Simulation summary

We ran r²SCAN on the Ta_{W}^{0} defect in Ta2WMo2 [Fmm2, #42] (35-atom host supercell) and found that its N(E) within ~0.4 eV of E_F is 0.620 states/eV per atom.
We ran r²SCAN on the As_{Si} defect (site 2 of 3) in Y2Ir3AuSi4 [C222, #21] (sublattice concentration 1/12) and found that its N(E) within ~0.4 eV of E_F is 0.461 states/eV per atom.
We ran r²SCAN on VPd6CuAu [Cm, #8] and found that its N(E) within ~0.4 eV of E_F is 0.810 states/eV per atom, its spin polarisation in the vicinity of the Fermi level is 32.30 % and its highest spin magnetic moment among all atomic sites is 1.589 Bohr magnetons.
When a neutral In vacancy in AuInSb [P3m1] (27-atom cell) is calculated with HSE06, the N(E) within ~0.4 eV of E_F is 0.432 states/eV per atom.
We ran HSE06 on Si substituting for Ge in SrMgIrGe2 [I-4m2] (1 in 10) and found that its N(E) within ~0.4 eV of E_F is 0.455 states/eV per atom.
We ran HISS on the V_{Mg}^{0} defect in CaMg2Pt9 [R-3m, #166] (36-atom host supercell) and found that its N(E) within ~0.4 eV of E_F is 0.433 states/eV per atom.
When Ti6SnPb [F4132] is calculated with BEEF-vdW, the N(E) within ~0.4 eV of E_F is 1.455 states/eV per atom.
We ran GGA-PBEsol on a neutral Ti-on-Sr antisite in Sr2TiRuO6 [Fm-3m] (40-atom cell) and found that its N(E) within ~0.4 eV of E_F is 0.317 states/eV per atom, its spin polarisation in the vicinity of the Fermi level is -49.20 %, its net spin magnetisation per cell is 5.973 Bohr magnetons and its highest spin magnetic moment among all atomic sites is 1.053 Bohr magnetons.